Computed values

* GeP (R-3m): r²SCAN+D3(BJ) bulk modulus B 42 GPa
* Cu2HfSSe2 (C2/m, monoclinic): MACE-MPA-0 (machine-learned potential) mean atomic volume 21 Å3/atom
* Cd3Pb3Se2Te4 (Cm, monoclinic): HSE calculated min. direct gap 1.704 eV
* NaAuC2 (P4/mmm, tetragonal), +1% biaxial strain in the (001) plane: SCAN+rVV10 calculated band gap Eg 1.1 eV
* Ru3Rh3Al2 (Pmmm, orthorhombic): r²SCAN ρ_calc 10.09 g/cm^3, mean nearest-neighbour distance 2.631 Å, unit-cell parameter a 3.719 Å, unit-cell parameter b 3.723 Å, unit cell dimension c 7.916 Å, mean bond length between the Ru site and its 12 nearest neighbours 2.691 Å
* HfAu4 (I4/m): HSE ΔHf -0.4 eV per atom
* Cu2AlBO4 (I-4): GGA-PBEsol mean atomic volume 9 Å3/atom
* SrMoTeO6 (P312, trigonal): SevenNet-0 (machine-learned potential) (remark: without LO-TO splitting) highest optical phonon frequency at Γ 621 cm⁻¹